[r2SCAN+rVV10 with HSE06 band edges + a hydrogenic model with r2SCAN's band mass] paraguanajuatite (bismuth triselenide), point defect C_Bi (remark: spin-orbit coupling matters here, and is left out; this method missed its lab check): donor level (+1/0) above Ev = 0.81 eV, donor level (+1/0) below Ec = 0.00 eV